First-principles data

Calculations on a Be_{B}-Mg_{B} pair in c-BN (charge -1, spin 1/2, about Cs symmetry, nucleus: B with 4 N at 1.53 to 1.57 Å, 2.75 Å from the atom with the most spin, mean of 2 alike) with DD-PBE0 on HSE06 geometries yield an isotropic ¹¹B hyperfine coupling constant of -5.43 MHz, a dipolar hyperfine coupling T of ¹¹B (A∥ = a_iso + 2T) of 0.79 MHz, a nuclear quadrupole coupling constant of ¹¹B of -0.39 MHz and an atomic spin population (Voronoi partitioning) of -0.004 electrons.